Formula & Symmetry & System & Functional & Electron affinity [eV] \\
\hline
GaAlAsSb(010) surface & Pmm2 & film thickness 10.5 Å & HISS & 4.12 \\